Calculated properties

Task: estimate the HISS result for a •N=Si2 center near the Si3N4 interface with polar GaN surfaces (2.7 Å into the amorphous Si3N4 from interface 1, the Ga face, (0001), of GaN against Si3N4, total charge 0, reaction: N-H + H′2 → N-H′ + HH′) (remark: one path at one site in one model; the bonds that change differ from those named; an end point may not be fully relaxed; more than one step, with one saddle converged; not checked against measurements).
Answer: energy of the transition state relative to the neutral passivated site alone and H2 in the gas 2.33 eV

Task: estimate the HSE06 result for an O dangling bond (backed by one Si) near the interface of SiO2 on Si0.75Ge0.25(001) strained to Si (5.3 Å into the amorphous SiO2 from interface 1, total charge 0, reaction: O-H + H′2 → O-H′ + HH′) (remark: one path at one site in one model; this method missed its lab check).
Answer: energy of the transition state relative to the neutral passivated site alone and H2 in the gas 2.97 eV